DFT results

substrate-free Hf$_{0.5}$Zr$_{0.5}$O$_2$ film 6 cation layers thick, cut parallel to the (101) plane of the tetragonal P42/nmc crystal, hkl for a, b, c = 3.6, 3.6, 5.2 Å, Hf and Zr on alternating planes, no adsorbates, 2 Ga_Hf and 1 V_O in each 45 Å² surface cell, dopants in the first subsurface cation layer; LDA on r2SCAN+rVV10 geometries (remark: not checked against measurements; the doped film is only metastable); solution energy (taking up β-Ga2O3 and giving off monoclinic HfO2) 0.565 eV per Ga; change on doping in the vacuum-level step (face near the dopants minus far face) -0.75 eV
a free-standing (001) film of 6 cation layers cut from polar orthorhombic (Pca21) ZrO2, polar axis c, 1×2 cell, with 2 × (OH⁻ added on the positive face and H⁺ added on the negative face), doped with 2 Ga for Zr and 1 O vacancy per 53 Å² cell, dopants in the middle layers; r2SCAN on r2SCAN+rVV10 geometries (remark: not checked against measurements; the doped film is only metastable; includes a rearrangement of a face); solution energy (taking up β-Ga2O3 and giving off monoclinic ZrO2) 0.715 eV per Ga
isolated slab of 6 cation layers cleaved from bulk rutile TiO$_2$ (P42/mnm) along the (110) plane, 2×1, no adsorbates, 2 Ga_Ti + 1 V_O / 38 Å², dopants in the outermost cation layer; r2SCAN+rVV10 (remark: not checked against measurements); solution energy (taking up β-Ga2O3 and giving off rutile TiO2) 0.644 eV per Ga; change on doping in the vacuum-level step (face near the dopants minus far face) -0.34 eV